Simulation summary

Sc₆BiO₁₂ (R3̄, #148), (112̄0) facet, film thickness 9.4 Å
functional: r2SCAN meta-GGA
⟨d_NN⟩: 2.025 angstrom
separation of the film's two opposite outermost atomic planes: 8.322 angstrom
shortest nearest-neighbor distance: 1.944 angstrom

CoTi₂S₄ (C2/m, #12), (010) facet, film thickness 8.3 Å
functional: DFT (PBEsol)
remark: doubtful
⟨d_NN⟩: 2.253 angstrom
separation of the film's two opposite outermost atomic planes: 7.057 angstrom
shortest nearest-neighbor distance: 2.122 angstrom

Zr₂TiN (Immm, #71), (100) facet, film thickness 6.6 Å
functional: r2SCAN meta-GGA
⟨d_NN⟩: 2.121 angstrom
separation of the film's two opposite outermost atomic planes: 5.101 angstrom
shortest nearest-neighbor distance: 2.042 angstrom

Mn₅ZnGa₄ (P4/mmm, #123), (101) facet, film thickness 7.9 Å
functional: r2SCAN meta-GGA
⟨d_NN⟩: 2.653 angstrom
separation of the film's two opposite outermost atomic planes: 7.640 angstrom
shortest nearest-neighbor distance: 2.626 angstrom

Sc₂CoSiGe (C2/m, #12), (010) facet, film thickness 5.9 Å
functional: r2SCAN meta-GGA
⟨d_NN⟩: 2.443 angstrom
separation of the film's two opposite outermost atomic planes: 4.127 angstrom
shortest nearest-neighbor distance: 2.136 angstrom

Ni₄InSb (Cmcm, #63), (010) facet, film thickness 8.7 Å
functional: r2SCAN meta-GGA
⟨d_NN⟩: 2.489 angstrom
separation of the film's two opposite outermost atomic planes: 7.743 angstrom
shortest nearest-neighbor distance: 2.393 angstrom

YCu₃Ga₂ (P6₃/mmc, #194), (101̄0) facet, film thickness 10.6 Å
functional: r2SCAN meta-GGA
⟨d_NN⟩: 2.502 angstrom
separation of the film's two opposite outermost atomic planes: 9.452 angstrom
shortest nearest-neighbor distance: 2.317 angstrom

Hf₂WIrO₈ (Cmm2, #35), (010) facet, film thickness 10.2 Å
functional: r2SCAN meta-GGA
⟨d_NN⟩: 1.973 angstrom
separation of the film's two opposite outermost atomic planes: 9.329 angstrom
shortest nearest-neighbor distance: 1.800 angstrom

YIrGe (Pnma, #62), (110) facet, film thickness 3.6 Å
functional: r2SCAN meta-GGA
⟨d_NN⟩: 2.510 angstrom
separation of the film's two opposite outermost atomic planes: 3.298 angstrom
shortest nearest-neighbor distance: 2.419 angstrom

HgZn₄S₃Te₂ (Cm, #8), (010) facet, film thickness 8.1 Å
functional: HSE06 hybrid DFT
⟨d_NN⟩: 2.384 angstrom
separation of the film's two opposite outermost atomic planes: 6.956 angstrom
shortest nearest-neighbor distance: 2.270 angstrom

Sr₅Ca₂ (C2/m, #12), (110) facet, film thickness 10.6 Å
functional: r2SCAN meta-GGA
⟨d_NN⟩: 4.045 angstrom
separation of the film's two opposite outermost atomic planes: 9.509 angstrom
shortest nearest-neighbor distance: 3.905 angstrom

VMo₅ (Cmmm, #65), (100) facet, film thickness 8.8 Å
functional: r2SCAN meta-GGA
⟨d_NN⟩: 2.621 angstrom
separation of the film's two opposite outermost atomic planes: 6.496 angstrom
shortest nearest-neighbor distance: 2.593 angstrom